{"compound": "MgPbF6", "space_group": "R-3", "system": "In at the Pb position, 1 out of 4", "method": "HSE06", "remark": "doubtful: it includes the strain energy of another functional's geometry", "substitutional energy [eV]": 1.54}
{"compound": "MoPt6Pd", "space_group": "P4/mmm", "system": "Au at the Pt position (next to 4 Pd and 8 Pt), 1 out of 24", "method": "r²SCAN", "substitutional energy [eV]": 0.35}
{"compound": "HfZr3", "space_group": "Pmm2", "system": "neutral Zr-on-Hf antisite, 32-atom cell", "method": "r²SCAN", "avg. 1NN radial relaxation around the defect (+ outward, − inward) [Å]": 0.011, "largest atomic shift in the host crystal [Å]": 0.013}
{"compound": "La2GaAl7", "space_group": "P-4m2", "system": "neutral Ga-on-La antisite, 30-atom cell, chemical potentials of the pure elements", "method": "r²SCAN", "E_form [eV]": 3.38}
{"compound": "Ca4IrO6", "space_group": "R-3c", "system": "Ba substituting for Ca (6-fold site), 1 in 16", "method": "r²SCAN", "remark": "doubtful: two programs disagree under PBEsol", "substitutional energy [eV]": 2.19}
{"compound": "Ta4Pt", "space_group": "P-1", "method": "SOGGA", "DOS near E_F (about ±0.4 eV) [states/eV per atom]": 0.756}
{"compound": "KH3Cu2Se2O10", "space_group": "C2/m", "method": "HSE06", "computed occupied-unoccupied gap [eV]": 3.889, "largest on-site spin moment [Bohr magnetons]": 0.794}
{"compound": "AuZnGe (1 1 0)", "space_group": "F-43m", "system": "6.4 Å thick film", "method": "r²SCAN", "DOS near E_F (about ±0.2 eV) [states/eV per atom]": 0.297}
{"compound": "Nb3Mo13", "space_group": "Pm-3m", "system": "neutral Nb monovacancy, Mo-rich case, periodic cell with 32 atoms", "method": "PET-OMAD-S (machine-learned potential)", "E_form [eV]": 3.35}
{"compound": "Zr3S2Se4", "space_group": "C2/m", "method": "r2SCAN+D3(BJ)", "mean interlayer distance [Å]": 6.109}
{"compound": "Y5Ir4Ni (1 1 0)", "space_group": "P4/mmm", "system": "7.1 Å thick film", "method": "BLYP", "remark": "doubtful: it includes the strain energy of another functional's geometry", "surface energy γ [J/m^2]": 1.08}
{"compound": "BaSrS2O8", "space_group": "P-3m1", "system": "La at the Sr position, doped with 25% lanthanum", "method": "HSE06", "computed max. energy gap near E_F [eV]": 5.532, "computed occupied-unoccupied gap [eV]": 0.740, "net spin magnetic moment per cell [Bohr magnetons]": 1, "largest on-site spin moment [Bohr magnetons]": 0.300}